First-principles data

## hydroxylated anatase TiO2(001), with 4.7 terminal OH per nm², Ti atom (in C11H18OTi; bonded to O and 5 C, and to 2 O of the surface) of the adsorbed product of the step O-H* + O-Ti(C5Me5)(OMe)2* → (O)2Ti(C5Me5)(OMe)* + MeOH (earlier: Ti(C5Me5)(OMe)3 binds at O-H and loses OMe as MeOH), coverage 0.78 per nm²
r2SCAN ΔSCF on r2SCAN+rVV10 geometries results
remark: not checked against measurements; the real surface's full reconstruction is left out; the product may have lower forms; less sure for a transition metal in a compound
core-level Ti 2p3/2 binding-energy shift (relative to Ti bonded to 3 O and 5 C in gaseous Ti(C5Me5)(OMe)3): 0.75 eV
initial-state part of the Ti 2p3/2 shift (relative to Ti bonded to 3 O and 5 C in gaseous Ti(C5Me5)(OMe)3): 1.82 eV
final-state (screening) part of the Ti 2p3/2 shift (relative to Ti bonded to 3 O and 5 C in gaseous Ti(C5Me5)(OMe)3): -1.07 eV

## pristine TiN (100) facet, surface Ti atom (bonded to 5 N, and to O of the adsorbate; level with the adsorbate-free surface's top heavy atom) beside intact adsorbed WOCl4, 0.86 nm⁻² coverage
r2SCAN ΔSCF on r2SCAN+rVV10 geometries results
remark: its lab check passed, but had no case like this
core-level Ti 2p3/2 binding-energy shift (relative to the substrate's own line): 0.28 eV
initial-state part of the Ti 2p3/2 shift (relative to the substrate's own line): 0.31 eV
final-state (screening) part of the Ti 2p3/2 shift (relative to the substrate's own line): -0.03 eV